DFT results

Task: estimate the PBE0@PBE result for Sn2GeSiO8 [C2].
Answer: calculated smallest valence-to-conduction band gap at the same k-point 5.215 eV

Q: What does PBEsol+D3 give for GeSiO4 [Cmmm] (+1.2% uniaxial strain along [100])?
A: The calculated smallest valence-to-conduction band gap at the same k-point is 2.439 eV.

Task: estimate the DFT (PBE) result for YScO3 [R-3c].
Answer: calculated smallest valence-to-conduction band gap at the same k-point 3.808 eV

Task: estimate the PBE0 result for Al4SbAs3 [P-43m] (+2.25% biaxial strain in the (001) plane, other dimensions held).
Answer: calculated smallest valence-to-conduction band gap at the same k-point 2.024 eV